Computed values

Si,Ce co-doped antipolar orthorhombic Pbca HfO2 with 3.12% Si and 3.12% Ce on the cation sites, stress-free, one quasi-random Hf30SiCeO64 cell by r2SCAN+rVV10 → mean Bader charge on Si atoms 3.27 e, mean Bader charge on Hf atoms 2.73 e, mean Bader charge on Ce atoms 2.41 e, mean Bader charge on O atoms -1.37 e